Calculations on WMoO4 (Cmmm, No. 65) (at a temperature of 300 K) with r²SCAN+U yield a frequency below which heat is carried (50%) of 94 cm-1 and a frequency below which heat is carried (90%) of 238 cm-1.